Computed values

At the sX-LDA level, Pb₂Sn₂SeTe₂S (space group Pm) (remark: doubtful: it includes the strain energy of another functional's geometry) shows a ΔH_mix relative to Pb₂Sn₂SeTe₃ (R3m) and Pb₂Sn₂SeS₃ (R3m) of 16.02 meV/atom.